{"compound": "AcGe2", "space_group": "I41/amd", "method": "r2SCAN meta-GGA", "average volume per atom [Å3/atom]": 26}
{"compound": "Pb5Zr2Ti3O15", "space_group": "Pmm2", "method": "the study of doping limits (r2SCAN, against HSE06's band edges)", "n-type Fermi-level limit below EC [eV]": 1.07, "p-type dopability limit above the valence band edge [eV]": 0.80}
{"compound": "MgGaAlO4", "space_group": "Imma", "system": "(110) surface, against: water", "method": "r2SCAN meta-GGA", "ionization potential (semilocal DFT) [eV]": 6.64, "E_vac − E_CBM (semilocal DFT) [eV]": 2.45}
{"compound": "Ca2AgReO6", "space_group": "P21/c", "method": "the study of doping limits (r2SCAN, against HSE06's band edges)", "p-type dopability limit above the valence band edge [eV]": 0.93}
{"compound": "K3Er2RhS6 (1 3 0)", "space_group": "C2/m", "method": "r2SCAN meta-GGA", "surface energy σ [J m-2]": 0.6}
{"compound": "Cs2MgIr8Al5Ge2", "space_group": "I4/mmm", "method": "r2SCAN+rVV10", "average volume per atom [Å3/atom]": 18}
{"compound": "Sc3TiN4", "space_group": "Cmmm", "method": "r2SCAN meta-GGA", "average volume per atom [Å3/atom]": 11}
{"compound": "Ni6GaO8", "space_group": "Fm-3m", "method": "r2SCAN, with the LDA for the positron", "perfect-crystal positron annihilation lifetime [ps]": 162}
{"compound": "KSr7As3Te3", "space_group": "R3", "method": "r2SCAN+rVV10", "shear modulus G [GPa]": 24, "Young's modulus [GPa]": 58}
{"compound": "PtCu2Au5", "space_group": "P4/mmm", "method": "r2SCAN meta-GGA", "shear modulus G [GPa]": 42, "Young's modulus [GPa]": 116}
{"compound": "LiCuZnTe2", "space_group": "Cm", "system": "without spin polarization", "method": "HSE06 hybrid DFT", "enthalpy of formation [eV/atom]": -0.6}
{"compound": "Zr2VW2ReO16", "space_group": "P-1", "method": "r2SCAN+rVV10", "average volume per atom [Å3/atom]": 12}